Computed values

Crystal, Space group, Case, Method, Remark, Bulk modulus B [GPa], measured
SnSiS4, P2/m, -, PET-OMAD-S+D3(BJ) (machine-learned potential), -, 48, -
Mg5Se4Te, I-4m2, -, PET-OMAD-S (machine-learned potential), -, 43, -
cubic HgTe, F-43m, -, PET-OMat-S (machine-learned potential), -, 36, bulk modulus 45.5 GPa
rock-salt GaAs, Fm-3m, on the lattice of AlAs, PW91, -, 91, "unstrained GaAs (zincblende, F-43m): bulk modulus 75.3 GPa"
ordered Ga0.5Al0.5Sb0.25As0.75, Cm, -, GFN1-xTB (tight binding), -, 60, -
Ta3GeSi5, Cm, -, PET-OMat-S (machine-learned potential), -, 168, -
GeS, R3m, -, RPBE, doubtful: it relaxed to a cell whose proportions differ from the given one's by over 8%, 21, "GeS (alpha-SnS type, Pnma): bulk modulus 40.7 GPa"
ordered In0.5Al0.5As0.5P0.5, Pmm2, same cell size and shape as InGaAsP, PET-OMat-S (machine-learned potential), -, 60, -